Calculated properties

crystal & symmetry & system & theory & result \\
\hline
Mo$_{2}$Nb & #69 & Ta$_\text{Nb}$, 12.5% Ta-doped & PBE & lattice parameter a 3.204 Å; lattice parameter b 4.556 Å; length of lattice vector c 13.55 Å; average distance from the impurity site to the 8 nearest atoms 2.797 Å; change in average atomic volume 0.111 % \\
L10 MnGa & P4/mmm & (110) surface, 7.7 Å film & PBE & electron work function 4.46 eV \\